Relaxed structures from a DFT study of the gas-phase abstraction TaBr5 + GeH3 → TaBr4 + GeH3Br

They can include metastable forms and fragments. Learned potentials proposed many of the starting structures.

The products' complex (5 Br, 1 Ge, 3 H and 1 Ta atoms, doublet), relaxed in ωB97X-D3(BJ):
10
pbc="F F F"
Ta 0.911 0.737 1.361
Br 2.335 1.064 -0.588
Br 0.23 -1.672 0.12
Br 1.551 2.794 2.502
Br 1.346 -0.769 3.228
Br -1.458 1.289 1.074
Ge -1.072 -0.936 -1.688
H -0.538 0.443 -2.046
H -2.515 -0.961 -1.202
H -0.79 -1.99 -2.76

The products' complex (5 Br, 1 Ge, 3 H and 1 Ta atoms, doublet), relaxed in ωB97X-D3(BJ):
10
pbc="F F F"
Ta 0.266 -0.041 1.125
Br -0.803 -1.636 2.631
Br 1.847 -1.647 0.108
Br 1.706 1.04 2.765
Br 1.228 1.604 -0.958
Br -1.616 1.56 1.043
Ge -0.4 0.036 -1.609
H 0.272 -0.888 -2.614
H -1.59 0.842 -2.111
H -0.91 -0.87 -0.38
